Crystal & Symmetry & Case & Method & Remark & Generalized stacking fault energy (GSFE) at the end of the slip path, relaxed only normal to the fault plane [mJ/m²] \\
\hline
rhodium aluminide (RhAl) & #221 & slip by 1/2[1-11] on (110), 2% biaxial compressive strain in the plane & PBEsol on r2SCAN geometries & not checked against measurements & 1149 \\
NiGa & Pm-3m & slip by 1/2[1-11] on (110) & LDA on r2SCAN geometries & not checked against measurements & 556 \\